First-principles data

1. cubic NbW2Mo(110) (Fm-3m, cubic), 9.0 Å thick film: r2SCAN+SOC work function Φ 4.65 eV
2. CuMoO4-III (P-1), Ru substituting for Mo, 1 in 4: M06-SX (remark: not the ground state; doubtful) theoretical largest gap near EF 2.079 eV, theoretical highest occupied to lowest unoccupied eigenvalue gap 2.079 eV, total magnetic moment per cell 2 Bohr magnetons, maximum local spin moment 1.291 Bohr magnetons
3. irarsite (IrAsS) (P2_13, cubic): HSE06 enthalpy of formation -0.80 eV per atom
4. monoclinic Pd5Al2 (C2/c, monoclinic): PBEsol unit cell dimension a 8.228 Å, lattice constant b 12.07 Å, lattice parameter c 5.457 Å
5. hexagonal CrRu2(10-10) (P6_3/mmc, hexagonal), 3.6 Å thick film: r²SCAN electronic DOS in a window of about ±0.2 eV centered on the Fermi energy 1.085 states/eV per atom
6. orthorhombic ordered InP0.5As0.5(010) (Pmc2_1, orthorhombic), 14.6 Å thick film: HSE06 theoretical smallest direct gap 1.293 eV
7. orthorhombic Nb3MoCoNiCu2 (Pmm2, orthorhombic): r²SCAN magnetization M 0.08 Bohr magnetons per atom
8. orthorhombic ZrTi2N (Cmmm, orthorhombic), tin on the titanium site, 1/18 substitution: GAM (remark: doubtful: it includes the strain energy of another functional's geometry) substitution energy E_sub 1.61 eV
9. hexagonal Zr5Sn3N (P6_3/mcm, hexagonal), neutral vacancy on the zirconium sublattice (8-fold site), 36-atom supercell, elemental reference states: r2SCAN+SOC (remark: doubtful: it includes the strain energy of another functional's geometry) defect formation enthalpy ΔHf 1.90 eV
10. monoclinic TiSiO4 (P2_1/c, monoclinic): HSE06 average volume per atom 9.0 Å3/atom
11. orthorhombic La2Pt4CuSi3 (C222, orthorhombic), neutral vacancy on the silicon sublattice (5-fold site), 40-atom supercell, elemental reference states: r²SCAN (remark: doubtful) defect formation enthalpy ΔHf 2.43 eV
12. trigonal Zr2Pd3NiAl2 (P3m1, trigonal): r2SCAN+rVV10 average volume per atom 16.3 Å3/atom
13. orthorhombic ordered In0.2Ga0.6Al0.2P (Imm2, orthorhombic): r²SCAN enthalpy of formation -0.52 eV per atom
14. orthorhombic Ge2N2O (Cmc2_1, orthorhombic), rhenium on the germanium site, 25% Re-doped: PBEsol (remark: doubtful: the moment doesn't fit the electron count, so bands are partly filled on this k-mesh) theoretical largest gap near EF 1.639 eV, theoretical highest occupied to lowest unoccupied eigenvalue gap 0.000 eV
15. tetragonal Ba2SrIn (P4mm, tetragonal), cesium on the barium site (12-fold site), 1/16 substitution: BEEF-vdW electronic DOS in a window of about ±0.4 eV centered on the Fermi energy 1.203 states/eV per atom
16. monoclinic YTa3N6 (P2_1/m, monoclinic), phosphorus on the nitrogen site (site 1 of 6), 2.78% P-doped: RS-DDH+SOC theoretical largest gap near EF 0.980 eV, theoretical highest occupied to lowest unoccupied eigenvalue gap 0.980 eV
17. MnP-type IrSi(110), 7.0 Å thick film: LDA electronic DOS in a window of about ±0.2 eV centered on the Fermi energy 0.485 states/eV per atom
18. trigonal ordered Hf0.25Zr0.75S1.75Se0.25 (P3m1, trigonal), neutral selenium-on-sulfur antisite defect (site 3 of 7), 36-atom simulation cell: HSE06+D3(BJ) theoretical largest gap near EF 1.208 eV, theoretical highest occupied to lowest unoccupied eigenvalue gap 1.208 eV
19. trigonal TaW3S3Se5 (P3m1, trigonal), neutral interstitial hydrogen atom, 36-atom supercell, elemental reference states: MACE-MPA-0 (machine-learned potential) (remark: doubtful: it includes the strain energy of another functional's geometry) defect formation enthalpy ΔHf -0.52 eV
20. Ta2VW3 (P4/mmm), (110) surface, 4.5 Å film: HSE06 (remark: doubtful: it includes the strain energy of another functional's geometry) surface energy σ 3.23 J/m²
21. cubic WCrMn4 (F-43m, cubic), copper on the chromium site, 1/4 substitution: SOGGA11 electronic DOS in a window of about ±0.4 eV centered on the Fermi energy 1.468 states/eV per atom, electron spin polarization in an energy window around EF -1.62 %, total magnetic moment per cell 0.984 Bohr magnetons, maximum local spin moment 0.553 Bohr magnetons
22. tetragonal FePt2Ni (P4/mmm, tetragonal), cadmium on the nickel site, 25% Cd-doped: r²SCAN unit cell dimension a 3.912 Å, lattice parameter c 3.677 Å, ⟨dNN⟩ (dopant site, 12-fold coordination) 2.780 Å, change in average atomic volume 3.985 %
23. CuAuSn (F-43m), neutral Sn-on-Au antisite, 24-atom cell, from the pure elements: mBEEF (remark: doubtful: it includes the strain energy of another functional's geometry) defect formation enthalpy ΔHf 0.12 eV
24. hexagonal Ti5Sn3 (P6_3/mcm, hexagonal), lead on the tin site, 1/12 substitution: HSE06 electronic DOS in a window of about ±0.4 eV centered on the Fermi energy 0.514 states/eV per atom
25. Ga2Al3As5 (Cm): PET-OMAD-S (machine-learned potential) K0 66 GPa
26. Pb2CdS3 (Immm): LDA (remark: doubtful) electron effective mass m* 0.19 m₀
27. orthorhombic Mn2Fe2Co (Fmmm, orthorhombic): SOGGA (remark: doubtful: it includes the strain energy of another functional's geometry) enthalpy of formation 0.10 eV per atom
28. rhombohedral ordered Mg0.4Zn0.6Se0.8Te0.2(11-20) (R3m, rhombohedral), 6.2 Å thick film: r²SCAN surface energy σ 0.40 J/m²
29. Ti5MnRh6 (P2/m), neutral Ti vacancy (next to 8 Rh and 4 Ti), 24-atom cell: HISS electronic DOS in a window of about ±0.4 eV centered on the Fermi energy 0.345 states/eV per atom, electron spin polarization in an energy window around EF 16.64 %, total magnetic moment per cell 10.45 Bohr magnetons, maximum local spin moment 4.426 Bohr magnetons
30. GaAlS3 (R3c): LDA directional harmonic mean hole mass ⟨1/mh*⟩⁻¹ 0.587 m₀, modulus of rigidity (Hill average) 47.62 GPa, E_VRH 123.9 GPa, second-order elastic constant C11 180.1 GPa, second-order elastic constant C12 80.00 GPa, second-order elastic constant C13 58.54 GPa
31. trigonal MoN (P3m1, trigonal), bismuth on the molybdenum site, 1/18 substitution: PBEsol substitution energy E_sub 5.02 eV
32. tetragonal Sc5In2Al (I4/mmm, tetragonal), neutral vacancy on the indium sublattice, 32-atom simulation cell: r²SCAN average displacement of first-nearest-neighbor atoms away from the defect site -0.009 Å, largest host-atom relaxation distance 0.062 Å